Computed values

## Fe7Nb2Ta4H3 (R32)
r2SCAN meta-GGA results
V/N: 12.3 Å3/atom

## MnCoSe3 (C2/m)
r²SCAN+rVV10 results
site magnetic moment (max.): 3.81 μB
J_s: 0.50 T
absolute spin polarisation at the Fermi level: 89 %
energy by which FM order is favored over the best competing order: 24 meV per magnetic atom

## NaK2CsGe2Si2 (Pnma)
r2SCAN meta-GGA results
crystal density: 2.74 g/cm3
E_coh: 2.78 eV/atom

## As2Se3 (P21/m), (20-1) surface
r²SCAN+D4 results
γ_surf: 0.19 J/m²

## AlInNi2O5 (C2/m)
r²SCAN+U results
V/N: 10.4 Å3/atom

## GaPt4Cr3 (P4/mmm)
r2SCAN meta-GGA results
compression modulus: 196 GPa

## Ag2Be2SnS5 (Cc)
r²SCAN+rVV10 results
crystal density: 4.39 g/cm3
ΔE vs. competing phases: 79 meV/atom
E_coh: 3.91 eV/atom

## MgCuZn3 (P1)
r2SCAN meta-GGA results
ΔH_f: -0.13 eV/atom

## MnSnO6H6 (R-3)
r²SCAN+rVV10 results
V/N: 8.6 Å3/atom

## Si3S4 (Cmmm)
r²SCAN+rVV10 results
ΔH_f: -0.33 eV/atom

## ErEuCe3N5 (P-3m1)
r2SCAN meta-GGA results
V/N: 15.8 Å3/atom

## ReTa2Si (P42/nbc)
r2SCAN meta-GGA results
crystal density: 15.25 g/cm3
ΔE vs. competing phases: 189 meV/atom
E_coh: 7.43 eV/atom
D(E_F): 0.47 per eV per atom

## Au3BO4 (C2)
HSE06 hybrid DFT results
theoretical VBM–CBM gap: 0.77 eV

## Rh2SrSe4 (Pca21)
r2SCAN meta-GGA results
crystal density: 6.52 g/cm3
ΔE vs. competing phases: 41 meV/atom
E_coh: 4.26 eV/atom
D(E_F): 0.03 per eV per atom

## W3Zr2B3 (Cmcm)
r2SCAN meta-GGA results
ΔH_f: -0.54 eV/atom

## Bi2GeSe5 (Cmc21)
r²SCAN+rVV10 results
magnetization M: 0.00 μ_B/atom